First-principles data

formula & system & functional & remark & lg(r$_{net}$ / s⁻¹) per site, competing pathways excluded, T = 150 °C & lg(r$_{net}$ / s⁻¹) per site, competing pathways excluded, T = 250 °C & lg(r$_{net}$ / s⁻¹) per site, competing pathways excluded, T = 350 °C & lg(r$_{net}$ / s⁻¹) per site, competing pathways excluded, T = 450 °C \\
\hline
methylated amorphous SiO2 (a model of SiOCH), with 2.8 Si-CH3 and 1.4 OH per nm², carrying the product of O-H* + MoF6 → O-MoF5* + HF & reaction MoF5* + H2 → MoHF4* + HF, 1.45 nm² cell, gas at 10 Pa & transition-state theory on ωB97M-V//r²SCAN+rVV10 & not checked against measurements; one patch of a glass that a learned potential made; the slab may have a lower form & -17.1 & -13.4 & -10.9 & -9.1 \\